First-principles data

At the r2SCAN on HSE06 geometries level, Mg-site Li complexed with Mg-site Li (Li_Mg–Li_Mg) in periclase (MgO) (charge -1, spin 1/2, about C2v symmetry, nucleus: Mg with 6 O at 2.06 to 2.14 Å, 4.78 Å from the atom with the most spin, mean of 2 alike) (remark: HSE06, which gave the structure, may spread the hole too far) shows a ²⁵Mg NQCC of -1.57 MHz and a spin-up minus spin-down electron count in the atom's Voronoi cell of 0.000 electrons.